Zn₂SeS (P4̄m2) was studied in HSEsol (remark: doubtful: it includes the strain energy of another functional's geometry), where its mixing energy relative to ZnS and ZnSe in the F4̄3m structure equals 10.00 meV per atom.